Calculations on the (11-20) surface of Mg2RuSn in P63/mmc (9.1 Å film) with HSE yield a work function of 4.19 eV. With r²SCAN, we obtain for a neutral Cu vacancy in CuGaSiO4 in I212121 (28-atom cell, from the pure elements) a defect formation energy of -0.47 eV. Calculations on the neutral hydrogen interstitial in Al2Y6N in No. 225 (36-atom host supercell) with HSE yield a density of states within about 0.4 eV of the Fermi level of 0.673 states/eV per atom. Calculations on a (100)-oriented surface of RhLaMgSi2 in No. 119 (4.1 Å thick layer) with vdW-DF-cx yield a calculated band gap of 0.00 eV. Calculations on a hafnium substitutional on rhodium in A15 RhCr3 (Hf doping level: 25%) with GGA-PBEsol yield a density of states within about 0.4 eV of the Fermi level of 1.216 states/eV per atom. With r²SCAN, we obtain for a neutral palladium vacancy (11-fold site) in In2Pd4CaSr in No. 187 (32-atom host supercell) a mean outward shift of the defect site's first shell of neighbours of 0.006 Å and a largest shift of a host atom of 0.198 Å. Experiment gives PdSc (Pm-3m) a = 3.283 Å (CsCl type). Calculations on PdSc in No. 221 with r²SCAN yield a lattice constant a of 3.292 Å. With GGA-PBEsol, we obtain for a phosphorus substitutional on sulfur (next to 1 Hf and 2 Sn) in a sheet of SnHfS4 (P doping level: 6.25%) (remark: doubtful) an ionization potential of 6.46 eV. Calculations on the (110) surface of FeIr2Rh in Pmm2 (4.3 Å film) with GGA-PBEsol (remark: not the ground state) yield a surface energy of 2.46 J/m². With r2SCAN+D3(BJ), we obtain for the (110) surface of Ba5Mg in P4/mmm (12.3 Å film) a work function of 2.35 eV. With r2SCAN+D4+SOC, we obtain for a gallium substitutional on indium (site 1 of 2) in indium(III) antimonide in No. 63 (Ga doping level: 8.33%) (remark: doubtful: the k-mesh, or the interpolation on it, may be too coarse) a density of states within about 0.4 eV of the Fermi level of 0.371 states/eV per atom. With r²SCAN, we obtain for a carbon substitutional on nitrogen (site 4 of 6) in NbTa2Hf3N6 in No. 156 (1 in every 24 substituted) a lattice constant a of 3.047 Å, a lattice constant c of 16.57 Å, a mean distance from the doped site to its 6 nearest neighbours of 2.229 Å and a change in volume per atom of 0.231 %. Calculations on Ta2ScYO8 in No. 3 with GGA-PBEsol (remark: doubtful) yield a hole mass (harmonic mean over directions) of 2.743 m_e. With GGA-PBEsol, we obtain for a (110)-oriented surface of SrSbS2I in No. 11 (8.4 Å thick layer) (remark: doubtful: the cells may differ in a second way, such as a distortion that only some of them made, so their differences needn't come from the stated change) a surface energy of 0.17 J/m². Calculations on a copper substitutional on magnesium in Zn3MgSSe3 in No. 8 (1 in every 4 substituted) with r2SCAN+rVV10 yield a substitution energy of 3.18 eV. Calculations on Zn substituting for Co in a sheet of CoAlCl6 (1 in 4) with r2SCAN+rVV10 yield a work function of 7.81 eV.